Compound  Space group  Case  Functional  Result
CuIr  No. 123  -  LDA  ρλ figure of merit for basal-plane transport 4.053 10⁻¹⁶ Ω m²; ρλ figure of merit for c-axis transport 5.341 10⁻¹⁶ Ω m²
delta-NW  -  -  r2SCAN  ρλ figure of merit for basal-plane transport 5.346 10⁻¹⁶ Ω m²; ρλ figure of merit for c-axis transport 5.049 10⁻¹⁶ Ω m²
Ti2Ag  I4/mmm  +3% biaxial strain in the (001) plane, other dimensions held  PBEsol  ρλ figure of merit for basal-plane transport 18.56 10⁻¹⁶ Ω m²; ρλ figure of merit for c-axis transport 10.95 10⁻¹⁶ Ω m²; mean biaxial stress (tension positive) 6.676 GPa
LaCu2  P6/mmm  at 10 GPa  r2SCAN  ρλ figure of merit for basal-plane transport 9.457 10⁻¹⁶ Ω m²; ρλ figure of merit for c-axis transport 13.59 10⁻¹⁶ Ω m²
hcp Cd  P63/mmc  -  PBE  ρλ figure of merit for basal-plane transport 12.51 10⁻¹⁶ Ω m²; ρλ figure of merit for c-axis transport 11.24 10⁻¹⁶ Ω m²
NTiW  No. 156  -  LDA  ρλ figure of merit for basal-plane transport 10.47 10⁻¹⁶ Ω m²; ρλ figure of merit for c-axis transport 9.461 10⁻¹⁶ Ω m²
ZrNbN2  P-6m2  -  PBEsol  ρλ figure of merit for basal-plane transport 18.06 10⁻¹⁶ Ω m²; ρλ figure of merit for c-axis transport 8.109 10⁻¹⁶ Ω m²
body-centered cubic Li  -  -1.5% (001) biaxial strain  r2SCAN  ρλ figure of merit for basal-plane transport 9.622 10⁻¹⁶ Ω m²; ρλ figure of merit for c-axis transport 9.659 10⁻¹⁶ Ω m²; elastic strain energy 0.084 meV/atom; mean biaxial stress (tension positive) -0.108 GPa
YGa2  P6/mmm  +2.4% biaxial strain in the (0001) plane  PBEsol  ρλ figure of merit for basal-plane transport 14.05 10⁻¹⁶ Ω m²; ρλ figure of merit for c-axis transport 10.92 10⁻¹⁶ Ω m²; elastic strain energy 9.411 meV/atom; mean biaxial stress (tension positive) 1.239 GPa
TiMoGe  R3m  -  r2SCAN  ρλ figure of merit for basal-plane transport 22.16 10⁻¹⁶ Ω m²; ρλ figure of merit for c-axis transport 27.19 10⁻¹⁶ Ω m²
ε-H2Zr  No. 139  under an applied pressure of 16 GPa  PBE  ρλ figure of merit for basal-plane transport 19.16 10⁻¹⁶ Ω m²; ρλ figure of merit for c-axis transport 17.86 10⁻¹⁶ Ω m²
AgCd  No. 221  -2.4% axial strain in the [111] direction  r2SCAN  ρλ figure of merit for basal-plane transport 9.103 10⁻¹⁶ Ω m²; ρλ figure of merit for c-axis transport 8.873 10⁻¹⁶ Ω m²; longitudinal stress in uniaxial tension (+) or compression (−) -3.458 GPa
C2HfNTi2  No. 107  -  r2SCAN  ρλ figure of merit for basal-plane transport 13.13 10⁻¹⁶ Ω m²; ρλ figure of merit for c-axis transport 12.46 10⁻¹⁶ Ω m²; ν (Hill average) 0.191; polycrystalline longitudinal sound velocity 8.136 km/s; shear sound speed (polycrystalline) 5.030 km/s; Debye temperature from elastic constants 747.6 K
Ag  No. 225  +1.5% biaxial strain parallel to (001), zero out-of-plane strain  LDA  ρλ figure of merit for basal-plane transport 8.330 10⁻¹⁶ Ω m²; ρλ figure of merit for c-axis transport 8.374 10⁻¹⁶ Ω m²; elastic strain energy 5.689 meV/atom; mean biaxial stress (tension positive) 3.681 GPa
PdTe2  P-3m1  -2.4% biaxial strain in the (0001) plane  PBEsol  ρλ figure of merit for basal-plane transport 12.03 10⁻¹⁶ Ω m²; ρλ figure of merit for c-axis transport 12.35 10⁻¹⁶ Ω m²; elastic strain energy 10.59 meV/atom; mean biaxial stress (tension positive) -2.995 GPa
B2 RuAl  Pm-3m  -3% biaxial strain in the (001) plane  PBE  ρλ figure of merit for basal-plane transport 5.434 10⁻¹⁶ Ω m²; ρλ figure of merit for c-axis transport 5.798 10⁻¹⁶ Ω m²; elastic strain energy 26.70 meV/atom; mean biaxial stress (tension positive) -10.73 GPa
hexagonal NiSe  -  -  PBEsol  ρλ figure of merit for basal-plane transport 10.78 10⁻¹⁶ Ω m²; ρλ figure of merit for c-axis transport 5.848 10⁻¹⁶ Ω m²
Cu3Au-type Cu3Pt  -  [001] axis strained by +2.4%, remaining dimensions unchanged  PBEsol  ρλ figure of merit for basal-plane transport 8.508 10⁻¹⁶ Ω m²; ρλ figure of merit for c-axis transport 9.162 10⁻¹⁶ Ω m²; elastic strain energy 5.118 meV/atom; longitudinal stress in uniaxial tension (+) or compression (−) 5.528 GPa
beta-Sn  I41/amd  at 4 GPa  PBE  ρλ figure of merit for basal-plane transport 7.755 10⁻¹⁶ Ω m²; ρλ figure of merit for c-axis transport 9.070 10⁻¹⁶ Ω m²
δ-TiH2  Fm-3m  -4.5% biaxial strain in the (001) plane, other dimensions held  PBEsol  ρλ figure of merit for basal-plane transport 11.87 10⁻¹⁶ Ω m²; ρλ figure of merit for c-axis transport 12.63 10⁻¹⁶ Ω m²; elastic strain energy 27.82 meV/atom; mean biaxial stress (tension positive) -15.94 GPa
Cu2RhAg  P3m1  on the lattice of Ru2RhAg  r2SCAN  ρλ figure of merit for basal-plane transport 6.752 10⁻¹⁶ Ω m²; ρλ figure of merit for c-axis transport 14.67 10⁻¹⁶ Ω m²
Ag2CuSn  No. 119  -  PBEsol  ρλ figure of merit for basal-plane transport 11.18 10⁻¹⁶ Ω m²; ρλ figure of merit for c-axis transport 15.45 10⁻¹⁶ Ω m²; ν (Hill average) 0.394; polycrystalline longitudinal sound velocity 3.761 km/s; shear sound speed (polycrystalline) 1.570 km/s; Debye temperature from elastic constants 206.4 K
CsCl-type LaMg  -  -1% axial strain in the [001] direction  r2SCAN  ρλ figure of merit for basal-plane transport 15.53 10⁻¹⁶ Ω m²; ρλ figure of merit for c-axis transport 16.40 10⁻¹⁶ Ω m²; elastic strain energy 0.225 meV/atom; longitudinal stress in uniaxial tension (+) or compression (−) -0.241 GPa
CV2  No. 164  with the lattice vectors of Nb2C  r2SCAN  ρλ figure of merit for basal-plane transport 23.80 10⁻¹⁶ Ω m²; ρλ figure of merit for c-axis transport 28.21 10⁻¹⁶ Ω m²
AlRu2Ti  No. 123  -  r2SCAN  ρλ figure of merit for basal-plane transport 10.86 10⁻¹⁶ Ω m²; ρλ figure of merit for c-axis transport 9.566 10⁻¹⁶ Ω m²
gamma-TiAl  P4/mmm  -  LDA  ρλ figure of merit for basal-plane transport 7.861 10⁻¹⁶ Ω m²; ρλ figure of merit for c-axis transport 10.57 10⁻¹⁶ Ω m²
bcc Mo  -  +1.6% (001) biaxial strain  LDA  ρλ figure of merit for basal-plane transport 6.062 10⁻¹⁶ Ω m²; ρλ figure of merit for c-axis transport 5.835 10⁻¹⁶ Ω m²
Mo3W  No. 123  -  PBEsol  ρλ figure of merit for basal-plane transport 6.460 10⁻¹⁶ Ω m²; ρλ figure of merit for c-axis transport 6.411 10⁻¹⁶ Ω m²
NiCuSn2  P-3m1  -  PBEsol  ρλ figure of merit for basal-plane transport 8.470 10⁻¹⁶ Ω m²; ρλ figure of merit for c-axis transport 12.07 10⁻¹⁶ Ω m²
alpha-Ti  -  -1.2% (0001) biaxial strain  PBEsol  ρλ figure of merit for basal-plane transport 12.79 10⁻¹⁶ Ω m²; ρλ figure of merit for c-axis transport 9.576 10⁻¹⁶ Ω m²; elastic strain energy 3.214 meV/atom; mean biaxial stress (tension positive) -2.491 GPa
α-Mg  -  under an applied pressure of 6 GPa  PBE  ρλ figure of merit for basal-plane transport 9.958 10⁻¹⁶ Ω m²; ρλ figure of merit for c-axis transport 9.046 10⁻¹⁶ Ω m²
Lu  P63/mmc  -  LDA  ρλ figure of merit for basal-plane transport 13.22 10⁻¹⁶ Ω m²; ρλ figure of merit for c-axis transport 5.870 10⁻¹⁶ Ω m²